DFT results

At the MACE-MPA-0 (machine-learned potential) level, a neutral Ge-site vacancy in SiGe (Pmma) (32-atom cell, Si-rich) shows a defect formation energy of 2.28 eV.